DFT results

With HSE06 hybrid DFT, we obtain for Pb2Zn2S3Te in Amm2 (on the lattice of Pb2Cd2S3Te) an avg. NN distance rNN of 2.631 Å and an average distance from the Zn site to its 4 nearest neighbors of 2.586 Å.
With DFT (PBEsol), we obtain for CdS in P3121 (remark: doubtful) an avg. NN distance rNN of 2.541 Å and an a-axis length of 4.017 Å.
With r2SCAN meta-GGA, we obtain for perovskite lanthanum lutetium oxide ((100) biaxial strain, ε∥ = -3.6%, ε⊥ = 0) an avg. NN distance rNN of 2.190 Å, a minimum first-shell distance around O of 2.157 Å and a longest O bond length in the first coordination shell of 2.471 Å.
Calculations on Hg2Cs2Te3 in #12 (shear strain of +4.5% between the [100] and [010] directions) with HSE06 hybrid DFT yield an avg. NN distance rNN of 3.080 Å, a minimum first-shell distance around Te of 2.822 Å and a longest Te bond length in the first coordination shell of 3.043 Å.
With HSE06 hybrid DFT, we obtain for ZnNa4P2 in #166 (lattice parameters set to Na4ZnAs2 values) an avg. NN distance rNN of 2.674 Å and an average distance from the P site to its first coordination shell of 2.234 Å.
Calculations on CoVBaP2 in #119 (lattice parameters set to SrVCoP2 values) with DFT (PBEsol) yield an avg. NN distance rNN of 2.445 Å and an average distance from the Ba site to its 20 nearest neighbors of 3.440 Å.
With HSE06+D3, we obtain for HfTeHI in #160 (shear strain of +6.75% between the [1-100] and [0001] directions) an avg. NN distance rNN of 2.516 Å, a minimum first-shell distance around Hf of 2.145 Å and a longest Hf bond length in the first coordination shell of 2.149 Å.
Calculations on ZrOI2 in #160 (lattice parameters set to ThOI2 values) with rev-vdW-DF2 yield an avg. NN distance rNN of 2.741 Å and an average distance from the Zr site to its 3 nearest neighbors of 2.329 Å.
With r2SCAN meta-GGA, we obtain for Ru3Pt2Ag in Cm (+1% biaxial strain in the (001) plane, other dimensions held) an avg. NN distance rNN of 2.653 Å, a minimum first-shell distance around Pt of 2.623 Å and a longest Pt bond length in the first coordination shell of 2.870 Å.
Calculations on scheelite lutetium niobate ((001) biaxial strain, ε∥ = +2.4%, ε⊥ = 0) with HSE06 hybrid DFT yield an avg. NN distance rNN of 1.953 Å, a minimum first-shell distance around Nb of 1.871 Å and a longest Nb bond length in the first coordination shell of 1.871 Å.
Calculations on FeV2InN in P4/mmm (spins 120° spiral) with DFT (PBEsol) yield an avg. NN distance rNN of 2.124 Å.
With DFT (PBEsol), we obtain for LaPd3B in Pm-3m (on the lattice of YbPd3B) (remark: doubtful) an avg. NN distance rNN of 2.276 Å and an average distance from the La site to its 12 nearest neighbors of 2.972 Å.
Calculations on SnZrPb2O6 in #25 ((001) biaxial strain, ε∥ = +2%, ε⊥ = 0) with HSE06 hybrid DFT yield an avg. NN distance rNN of 2.112 Å, a minimum first-shell distance around Sn of 2.029 Å and a longest Sn bond length in the first coordination shell of 2.134 Å.
Calculations on VFeIrNi in Pmmm (+1% biaxial strain in the (001) plane, other dimensions held) with DFT (PBEsol) (remark: doubtful) yield an avg. NN distance rNN of 2.573 Å, a minimum first-shell distance around V of 2.573 Å and a longest V bond length in the first coordination shell of 2.592 Å.
With r2SCAN meta-GGA, we obtain for FePdO2 in #166 (lattice parameters set to PdCoO2 values) an avg. NN distance rNN of 1.928 Å and an average distance from the Fe site to its 6 nearest neighbors of 1.921 Å.
Calculations on PtEuGe3 in #107 (shear strain of +0.75% between the [100] and [001] directions) with DFT (PBEsol) yield an avg. NN distance rNN of 2.607 Å, a minimum first-shell distance around Eu of 3.244 Å and a longest Eu bond length in the first coordination shell of 3.487 Å.